Simulation summary

NbRu2In (R-3m), on the lattice of CrRu2In / LDA / average DOS within approximately ±0.4 eV of the Fermi level 0.172 states/eV per atom
hexagonal P4Ru6Zr (P-6m2, No. 187) / LAK / average DOS within approximately ±0.4 eV of the Fermi level 0.355 states/eV per atom
orthorhombic CN2Ta3 (Ima2, No. 46) / LDA / average DOS within approximately ±0.4 eV of the Fermi level 0.236 states/eV per atom
orthorhombic B4Co4MnNi3 (Amm2, No. 38) / r2SCAN / average DOS within approximately ±0.4 eV of the Fermi level 0.594 states/eV per atom / spin polarization around the Fermi energy -31.65 % / maximum zone-centre phonon frequency ω_max of the modelled cell 564.1 cm⁻¹ / highest spin moment of any atom 3.176 Bohr magnetons / alloy formation enthalpy from the Fmmm parent compounds CoNiB and CoMnB -37.98 meV atom⁻¹